Computed values

formula; symmetry; method; remark; net magnetization [μ_B/atom]
β-strontium cyanamide; -; r²SCAN; -; 0.00
double perovskite MgLa2GeO6; -; r²SCAN; -; 0.00
SrVO3; P4/mbm; r2SCAN+U; -; 0.00
CuBa2S3; Immm; r²SCAN; -; 0.00
Ni4Ta3; I4/mmm; r²SCAN; -; 0.00
GaBiSe3; P21/m; r2SCAN+rVV10; -; 0.00
rocksalt strontium oxide; -; r²SCAN; -; 0.00
Rh6Ca2SrP6; Immm; r²SCAN; -; 0.00
V3ZnO8; Iba2; r2SCAN+U; the magnetic order is undecided; 0.08
In5PtTb; P4/mmm; r²SCAN; 4f moments left out; 0.00
Sr3Sc2O6; R-3c; r²SCAN; -; 0.00
Sr2CaF6; I4/mmm; r²SCAN; -; 0.00
AlLaCaO4; I4mm; r²SCAN; -; 0.00
CaRb2Cl4; I4/mmm; r2SCAN+rVV10; -; 0.00
Ga4TeSe3; P63mc; r2SCAN+rVV10; -; 0.00
B2 MnNi; Pm-3m; r²SCAN; -; 2.40